First-principles data

DFT-r2SCAN gives Co21Ge2B6 (Fm-3m) a shear modulus of 88.1 GPa, an E-modulus of 236 GPa, a Poisson ratio (ν) of 0.34, a D_calc of 8.59 g/cm³, a bulk modulus of 239 GPa and a universal elastic anisotropy (AU) of 0.41.
DFT-r2SCAN predicts that Co₄RuGa₅ (P4/mmm) has a shear modulus of 99.2 GPa, an E-modulus of 251 GPa, a Poisson ratio (ν) of 0.27, a D_calc of 9.41 g/cm³, a bulk modulus of 179 GPa and a universal elastic anisotropy (AU) of 0.22.
DFT-r2SCAN predicts that Y₄InSn₃ (Pmm2) has a shear modulus of 38.7 GPa, an E-modulus of 97.5 GPa, a Poisson ratio (ν) of 0.26, a D_calc of 6.19 g/cm³, a bulk modulus of 68.2 GPa and a universal elastic anisotropy (AU) of 1.3.
DFT-r2SCAN predicts that KZn(HPO4)(H2PO4)·H2O (P-1) has a shear modulus of 12.5 GPa, an E-modulus of 32.7 GPa, a Poisson ratio (ν) of 0.31, a D_calc of 2.59 g/cm³, a bulk modulus of 26.9 GPa and a universal elastic anisotropy (AU) of 2.2.
DFT-r2SCAN predicts that YPt₄Ag (F4̄3m) has a shear modulus of 78.0 GPa, an E-modulus of 205 GPa, a Poisson ratio (ν) of 0.32, a D_calc of 15.2 g/cm³, a bulk modulus of 185 GPa and a universal elastic anisotropy (AU) of 0.20.
r²SCAN+rVV10 gives CaIn₂Se₄ (Cccm) a shear modulus of 18.6 GPa, an E-modulus of 47.9 GPa, a Poisson ratio (ν) of 0.29, a D_calc of 5.08 g/cm³, a bulk modulus of 36.1 GPa and a universal elastic anisotropy (AU) of 1.2.
DFT-r2SCAN gives CaGeSi (R3m) a shear modulus of 49.2 GPa, an E-modulus of 117 GPa, a Poisson ratio (ν) of 0.19, a D_calc of 3.37 g/cm³, a bulk modulus of 61.9 GPa and a universal elastic anisotropy (AU) of 0.07.
DFT-r2SCAN predicts that Ti₂VPd (P4/mmm) has a shear modulus of 54.0 GPa, an E-modulus of 143 GPa, a Poisson ratio (ν) of 0.33, a D_calc of 6.84 g/cm³, a bulk modulus of 139 GPa and a universal elastic anisotropy (AU) of 0.46.
DFT-r2SCAN gives Ca₆IrZn (Amm2) a shear modulus of 13.8 GPa, an E-modulus of 35.3 GPa, a Poisson ratio (ν) of 0.28, a D_calc of 3.26 g/cm³, a bulk modulus of 25.8 GPa and a universal elastic anisotropy (AU) of 0.74.
DFT-r2SCAN gives LaScGa (P4/nmm) a shear modulus of 21.6 GPa, an E-modulus of 57.2 GPa, a Poisson ratio (ν) of 0.32, a D_calc of 5.24 g/cm³, a bulk modulus of 53.8 GPa and a universal elastic anisotropy (AU) of 1.6.
DFT-r2SCAN gives Nb₂V₃P₂ (C2/m) a shear modulus of 95.9 GPa, an E-modulus of 250 GPa, a Poisson ratio (ν) of 0.31, a D_calc of 6.74 g/cm³, a bulk modulus of 214 GPa and a universal elastic anisotropy (AU) of 0.70.
DFT-r2SCAN gives Ti₅Ni₄P₄ (I4/m) a shear modulus of 111 GPa, an E-modulus of 279 GPa, a Poisson ratio (ν) of 0.26, a D_calc of 6.01 g/cm³, a bulk modulus of 195 GPa and a universal elastic anisotropy (AU) of 0.11.